First-principles data

Ca2Ni4InSb3 in C222 was studied in r²SCAN+SOC, where its density of states within about 0.4 eV of the Fermi level equals 0.530 states/eV per atom.